Simulation summary

At the DFT (r2SCAN) level, tetragonal CuPN<sub>2</sub> (No. 122) shows a V/N of 9.6 A^3/atom. At the r2SCAN+rVV10 level, rhombohedral thallium lanthanum selenide (TlLaSe<sub>2</sub>) (No. 166) shows a V/N of 31.7 A^3/atom. According to DFT (r2SCAN), orthorhombic copper aluminum silicide (Cu<sub>6</sub>AlSi) (No. 25) has a V/N of 11.9 A^3/atom. According to r2SCAN+U, tetragonal zinc iron oxide (ZnFeO<sub>2</sub>) (No. 115) has a V/N of 12.1 A^3/atom.